| Formula | Space group | System | Theory | Remark | Result |
|---|---|---|---|---|---|
| MnPt2Sn4 | R-3m, no. 166 | - | HSE | - | DOS within ~0.2 eV of EF 0.262 states/eV per atom; near-EF spin polarization 10.41 %; maximum site-projected spin moment 4.310 μB |
| Mn2AgAl3 | P4/mmm | (110) surface, 7.8 Å film | HSE | doubtful | DOS within ~0.2 eV of EF 0.340 states/eV per atom |
| Ni2AuAgSn4 | C2/m | (010) surface, 4.1 Å film | LDA | doubtful | DOS within ~0.2 eV of EF 0.603 states/eV per atom |
| MgY2Ag | - | film, in (110) orientation,, ca. 10 Å thick, outermost silver exchanged for gold | r²SCAN | - | DOS within ~0.2 eV of EF 0.942 states/eV per atom |
| Sr2AgGe2(010) | C2/m, no. 12 | 9.3 Å slab | r²SCAN | - | DOS within ~0.2 eV of EF 0.507 states/eV per atom |
| Co5Pt6Cu | - | (010) film, about 11 Å thick ({110} on the underlying tetragonal axes), with Fe for the outermost Co | HSE | doubtful: the cells may be in different spin or electronic states, so their differences needn't come from the stated change | DOS within ~0.2 eV of EF 0.330 states/eV per atom; near-EF spin polarization -35.32 %; maximum site-projected spin moment 3.690 μB |
| Mg3Zr4(0001) | P63/m, no. 176 | 5.0 Å slab | HSE | - | DOS within ~0.2 eV of EF 0.930 states/eV per atom |
| NbNi3 | P63/mmc, no. 194 | - | GGA-PBEsol | - | DOS within ~0.2 eV of EF 0.563 states/eV per atom |
| LuCd | - | film, in (110) orientation,, ca. 13 Å thick, outermost cadmium exchanged for mercury | MS1 | - | DOS within ~0.2 eV of EF 0.630 states/eV per atom |
| Hf2TiGe2 | P4/mbm, no. 127 | - | GGA-PBEsol | - | DOS within ~0.2 eV of EF 0.835 states/eV per atom; Hill-averaged shear modulus GH 94.96 GPa; Young's modulus E in the Hill approximation 233.9 GPa; elastic tensor component C11 267.9 GPa; elastic tensor component C12 78.85 GPa; elastic tensor component C13 97.80 GPa |
| Mn3Co5Ni2 | P4/mmm | (110) surface, 5.2 Å film | GGA-PBEsol | not the ground state | DOS within ~0.2 eV of EF 1.203 states/eV per atom; near-EF spin polarization -47.78 %; maximum site-projected spin moment 3.806 μB |
| NaPoSe2(101) | I41/amd, no. 141 | 10.7 Å slab | AM05 | - | DOS within ~0.2 eV of EF 0.175 states/eV per atom |
| Rh5Co | P-3m1, no. 164 | - | AM05 | - | DOS within ~0.2 eV of EF 1.330 states/eV per atom; near-EF spin polarization -7.30 %; maximum site-projected spin moment 1.713 μB |
| MnNi3Ga2 | P-3m1 | (10-10) surface, 10.5 Å film | HSE | - | DOS within ~0.2 eV of EF 0.251 states/eV per atom; near-EF spin polarization 13.24 %; maximum site-projected spin moment 4.126 μB |
| Ta4CN(010) | C2/m, no. 12 | 7.7 Å slab | r²SCAN | - | DOS within ~0.2 eV of EF 0.624 states/eV per atom |
| BaSr2Pd2(100) | Cmc21, no. 36 | 6.7 Å slab | vdW-DF3-opt2 | - | DOS within ~0.2 eV of EF 0.748 states/eV per atom |
| Zr2MoB6(10-10) | P6/mmm, no. 191 | 18.6 Å slab | LDA | - | DOS within ~0.2 eV of EF 0.427 states/eV per atom |
| AlB2-type scandium diboride | P6/mmm, no. 191 | - | r²SCAN | - | DOS within ~0.2 eV of EF 0.281 states/eV per atom; mean Fermi velocity ⟨vF⟩ 6.311 10⁵ m/s |
| Y3PtAl3Si2(10-10) | P-62m, no. 189 | 17.8 Å slab | LDA | - | DOS within ~0.2 eV of EF 0.349 states/eV per atom |
| MoPt(101) | P4/mmm, no. 123 | 6.8 Å slab | LDA (VWN) | - | DOS within ~0.2 eV of EF 1.144 states/eV per atom |
| TiNb2Mo4Al | R-3m | (10-10) surface, 5.2 Å film | r²SCAN | - | DOS within ~0.2 eV of EF 1.024 states/eV per atom |
| Au3CuIn(001) | P21/c, no. 14 | 4.2 Å slab | HSE | - | DOS within ~0.2 eV of EF 0.243 states/eV per atom |
| Pd5SnTe2 | I4/mmm | - | rev-vdW-DF2 | - | DOS within ~0.2 eV of EF 0.369 states/eV per atom |
| Co2Pd6Ni(100) | Fmmm, no. 69 | 3.8 Å slab | HSE | doubtful: the cells may be in different spin or electronic states, so their differences needn't come from the stated change | DOS within ~0.2 eV of EF 0.271 states/eV per atom; near-EF spin polarization 3.07 %; maximum site-projected spin moment 2.552 μB |